1. c-indium oxide, oxygen divacancy, ground-state structure at each charge state q: r²SCAN (remark: not checked against measurements) lowest principal value of the force dipole tensor at defect charge q = +2, Fermi level at the top of the valence band (positive when it dilates the crystal) 0.8 eV, intermediate principal component of the defect elastic dipole in charge state +2, Fermi energy at the valence-band maximum, positive for a defect that expands the host 2.2 eV, maximum principal elastic dipole, charge +2, EF − E_VBM = 0 (positive for expansion) 6.1 eV
2. beta-silicon nitride, N vacancy adjacent to As substituting for N, at the lowest point of the migration energy curve: GGA-PBEsol (remark: not checked against measurements) lowest principal value of the force dipole tensor at defect charge q = +1, Fermi level at the top of the valence band (positive when it dilates the crystal) 2.0 eV, intermediate principal component of the defect elastic dipole in charge state +1, Fermi energy at the valence-band maximum, positive for a defect that expands the host 17.3 eV, maximum principal elastic dipole, charge +1, EF − E_VBM = 0 (positive for expansion) 28.1 eV
3. IGZO (InGaZnO4) (P2/m, #10), Al substituting for Ga, cation-ordered cell, minimum-energy defect configuration for every charge state: r²SCAN (remark: not checked against measurements) algebraically smallest eigenvalue of Pij, the elastic dipole tensor, in the 0 charge state (positive if the crystal expands) -4.1 eV, intermediate eigenvalue of the elastic dipole tensor in charge state 0 (positive for lattice expansion) -3.7 eV, highest principal component of the elastic dipole tensor, P_max (charge state 0, positive for expansion of the host) -3.3 eV
4. gallium arsenide (GaAs), Mn substituting for Ga, ground-state structure at each charge state q: DD-r²SCAN algebraically smallest eigenvalue of Pij, the elastic dipole tensor, in the 0 charge state (positive if the crystal expands) -2.8 eV, intermediate eigenvalue of the elastic dipole tensor in charge state 0 (positive for lattice expansion) 3.8 eV, highest principal component of the elastic dipole tensor, P_max (charge state 0, positive for expansion of the host) 3.8 eV
5. 4H-silicon carbide, Si vacancy adjacent to P substituting for C, ground-state structure at each charge state q: r²SCAN (remark: not checked against measurements) lowest principal value of the force dipole tensor at defect charge q = -3, Fermi level at the top of the valence band (positive when it dilates the crystal) 13.0 eV, intermediate principal component of the defect elastic dipole in charge state -3, Fermi energy at the valence-band maximum, positive for a defect that expands the host 14.7 eV, maximum principal elastic dipole, charge -3, EF − E_VBM = 0 (positive for expansion) 14.7 eV
6. zinc-blende SiGe (F-43m), Pt on Si's site, an ordered alloy, in its lowest form at each charge: HSE (remark: the spin is unsure; not checked against measurements) lowest principal value of the force dipole tensor at defect charge q = -1, Fermi level at the top of the valence band (positive when it dilates the crystal) -6.3 eV, intermediate principal component of the defect elastic dipole in charge state -1, Fermi energy at the valence-band maximum, positive for a defect that expands the host -0.5 eV, maximum principal elastic dipole, charge -1, EF − E_VBM = 0 (positive for expansion) 8.7 eV
7. MnP-type NiSi (Pnma), Y on Ni's site: GGA-PBEsol (remark: not checked against measurements) lowest eigenvalue of the elastic dipole tensor (positive for lattice expansion) 13.4 eV, median of the three elastic dipole tensor eigenvalues (positive when the crystal tends to expand) 23.2 eV, highest principal component of the elastic dipole tensor, P_max (positive for expansion of the host) 34.7 eV
8. C (Fd-3m), S on C's site, in its lowest form at each charge: HSE lowest principal value of the force dipole tensor at defect charge q = +1, Fermi level at the top of the valence band (positive when it dilates the crystal) 17.9 eV, intermediate principal component of the defect elastic dipole in charge state +1, Fermi energy at the valence-band maximum, positive for a defect that expands the host 26.0 eV, maximum principal elastic dipole, charge +1, EF − E_VBM = 0 (positive for expansion) 26.0 eV
9. HfO2 (Pca21), interstitial H, in the lowest form on its migration path: GGA-PBEsol (remark: a rival form or path lies close; not checked against measurements) lowest principal value of the force dipole tensor at defect charge q = +1, Fermi level at the top of the valence band (positive when it dilates the crystal) -2.0 eV, intermediate principal component of the defect elastic dipole in charge state +1, Fermi energy at the valence-band maximum, positive for a defect that expands the host 2.9 eV, maximum principal elastic dipole, charge +1, EF − E_VBM = 0 (positive for expansion) 4.8 eV
10. monoclinic zirconia (P2_1/c, #14), Sn substituting for Zr, ground-state structure at each charge state q: HSE (remark: not checked against measurements) algebraically smallest eigenvalue of Pij, the elastic dipole tensor, in the 0 charge state (positive if the crystal expands) -3.2 eV, intermediate eigenvalue of the elastic dipole tensor in charge state 0 (positive for lattice expansion) -0.7 eV, highest principal component of the elastic dipole tensor, P_max (charge state 0, positive for expansion of the host) 2.4 eV
11. ordered Hf0.5Zr0.5O2 (Pc, #7), O self-interstitial adjacent to W substituting for Hf, chemically ordered alloy, most stable configuration at every charge state: DD-r²SCAN (remark: the supercell may bias an open shell's anisotropy; not checked against measurements) lowest principal value of the force dipole tensor at defect charge q = -1, Fermi level at the top of the valence band (positive when it dilates the crystal) 3.6 eV, intermediate principal component of the defect elastic dipole in charge state -1, Fermi energy at the valence-band maximum, positive for a defect that expands the host 4.9 eV, maximum principal elastic dipole, charge -1, EF − E_VBM = 0 (positive for expansion) 11.3 eV
12. aluminum nitride (AlN), Al self-interstitial, ground-state structure at each charge state q: DD-r²SCAN (remark: not checked against measurements) lowest principal value of the force dipole tensor at defect charge q = +1, Fermi level at the top of the valence band (positive when it dilates the crystal) 7.6 eV, intermediate principal component of the defect elastic dipole in charge state +1, Fermi energy at the valence-band maximum, positive for a defect that expands the host 16.1 eV, maximum principal elastic dipole, charge +1, EF − E_VBM = 0 (positive for expansion) 43.7 eV